{"compound": "beta-magnesium molybdate", "space_group": "C2/m", "system": "substitutional W impurity at the Mo site (W_Mo) (site 2 of 2), 1 in 4", "method": "HSE06", "remark": "doubtful", "substitution energy E_sub [eV]": -0.66}